DFT results

Compound & Case & Functional & Remark & Result \\
\hline
a-In-Zn-O (cation ratio In:Zn = 2:1) & In atom (bonded to 5 O at 2.06 to 2.21 Å), defect-free, quenched sample 7 & HSE06 on r2SCAN geometries & such values missed their lab check, which had only other elements; a learned potential made the glass; the sign means little, as η is near 1 & quadrupole coupling C_Q of ¹¹⁵In -81 MHz \\
the reaction CH3N* → CH2N* + H* on Si/Ti-terminated Ti5Si3(0001) & - & harmonic transition-state theory on r2SCAN+rVV10//rev-vdW-DF2 & the same calculation in rev-vdW-DF2 missed its lab check on barriers; run without spin, with rev-vdW-DF2's change with spin added; the program warned about an electronic state & log10 of the forward rate constant in s⁻¹ (200 °C) 4.8; log10 of the forward rate constant in s⁻¹ (300 °C) 6.2; log10 of the forward rate constant in s⁻¹ (400 °C) 7.2; log10 of the backward rate constant in s⁻¹ (300 °C, per site at unit coverages) -0.7 \\